[RPBE on rescaled rev-vdW-DF2 geometries] As substituting for one Ta atom at a depth of 1.2 Å in Si-terminated TaSi₂(10-12) (remark: the same calculation in rev-vdW-DF2 missed its lab check on pure metals; metastable, as the impurity lies lower away from the site; reference state: metastable, as a structure with a displaced host atom lies lower): impurity segregation energy, E(this site) − E(same site type 4.2 Å deep) = -1.64 eV
[r2SCAN] amorphous InGaZnO₄ generated with a cooling rate of 3 K/ps, Ga atom (neighbours O at 1.82, 1.83 and 1.89 Å; H at 1.63 Å; nearest metal Ga at 3.11 Å; 1.63 Å from the defect) at an O vacancy holding one H (charge +1; as H on metal; the missing O was bonded to 1 Ga and 3 Zn; nearest metals Ga at 1.8 Å, Zn at 1.9 Å, Zn at 2.9 Å, Zn at 3.1 Å and Ga at 3.3 Å) (remark: not checked against measurements; a learned potential made the glass; includes a lasting rearrangement of the glass; without the cell's charged background, about 0.2 eV higher per unit of positive charge; with the core hole its sign may differ): initial-state Ga 1s core-level shift (CLS) from the mean Ga binding energy in the defect-free film = 0.06 eV, defect-induced initial-state shift in the Ga 1s binding energy of the same atom = 0.32 eV
[r²SCAN+rVV10] single Fe atom on suspended graphene with a one-ring pore (six C atoms removed) and O substituted at its 6 rim sites, initial adsorption site, periodic layer of 66 atoms per supercell: φ on the metal-atom side = 4.07 eV
[harmonic transition-state theory on optB88-vdW//rev-vdW-DF2] HCO_ad → CO_ad + H_ad on RhSi(011) (MnP-type, Si-terminated, axes b < a < c) (remark: the same calculation in rev-vdW-DF2 missed its lab check on barriers): log10 of the forward rate constant in s⁻¹ at 200 °C = 6.6, log10 of the forward rate constant in s⁻¹ at 300 °C = 7.9, log10 of the forward rate constant in s⁻¹ at 400 °C = 8.8, common logarithm of the rate constant of the back reaction in s⁻¹ per site, at 300 °C and unit coverages = 3.9
[r²SCAN+rVV10//rev-vdW-DF2] reaction Ta((CH3)3CN)(N(CH3)2)3* → Ta((CH3)3CN)(CH3NCH2)(N(CH3)2)2* + H* on Al-terminated Al3Ta(110) precovered with 15.1 H per nm², lateral cell area: 1.86 nm² (remark: the same calculation in rev-vdW-DF2 missed its lab check on clean surfaces' barriers; it binds differently on the clean surface): transition-state destabilisation relative to the clean surface, both energies referenced to the gas (positive = less stable) = 1.99 eV
[rev-vdW-DF2 with HSE06 band edges] ZrO₂ (zirconia) (space group P4₂/nmc), substitutional ruthenium impurity at the zirconium site, atoms exchanged with reservoirs of the pure elements (remark: not checked against measurements): defect formation energy with E_F halfway between the VBM and CBM = 9.26 eV, stable charge state q at midgap E_F = 0.00 e
[LC-ωPBE-D3(BJ)/SMD//B3LYP-D4 with no outer waters] the aqueous conversion of [AsO2(C2H3O2)(OH)]⁻ (distorted tetrahedral, singlet, ligand bound by 1 carboxyl O) to [As(C2H3O2)(OH)5]⁻ (octahedral, singlet, ligand bound by 1 carboxyl O), balanced by liquid water; ligand, in any protonation state: acetate (remark: not checked against measurements): ΔG° at 25 °C = 24.9 kJ mol⁻¹
[LAK on r²SCAN geometries] 3C-SiC:Ga (F-43m, 0.926% of C sites, [Ga] = 4.5×10²⁰ cm⁻³), periodic dopants in charge state q = 0, undoped lattice parameters from r2SCAN, w/o SOC (remark: not checked against measurements): calculated doping-induced band gap change between the host-like band edges = 0.074 eV
[HSE06] hexagonal lanthanum oxide (space group P-3m1), substitutional zinc impurity at the lanthanum site, net spin moment: 0 μB for charge -1, 1 μB for charge -2 (remark: one charge is never the lowest (negative U); one vibration describes it poorly; from an extrapolated curve; such values missed their lab check): S (q = -2, from the q = -1 geometry) = 61
[r²SCAN+rVV10] clean Ru(0001) surface, reaction Hf(NMe2)4 → C8H23HfN4* + H* (by C-H scission; Hf(NMe2)4 = tetrakis(dimethylamido)hafnium) at a full inhibitor layer of C6H6 (bound by C6H6 → C6H6*; 2.5 per nm²), slab cell with a surface area of 1.57 nm² (remark: includes a rearrangement of the surface; the inhibitors move aside, over an unknown barrier): Bader atomic charge of the C atom taking part in the reaction, at the transition state = 0.34 e, Bader atomic charge of the H atom taking part in the reaction, at the transition state = -0.14 e
[HSE06 ΔSCF on r²SCAN+rVV10 geometries] bare, unpassivated (0001) surface of the α polymorph of Al₂O₃, C atom (in C3H9Si; bonded to 3 H and Si; one of 3 alike) of the adsorbed product of the step SiMe3(NMe2) → SiMe3* + NMe2*, areal coverage of 0.73 per square nanometer (remark: not checked against measurements; the product may have lower forms): C 1s BE shift referenced to C attached to 3 H and one Si in TMSDMA vapor = -1.55 eV
[r²SCAN+rVV10//rev-vdW-DF2] Al(CH3CH(CH2)CH3)3 adsorbed on Al-terminated θ-CuAl2(001) precovered with 21.9 Cu per nm², lateral cell area: 1.83 nm² (remark: the same calculation in rev-vdW-DF2 missed its lab check on clean surfaces; the layer has a lower arrangement that the search missed; the layer is metastable): E_ads (negative if bound) = -2.85 eV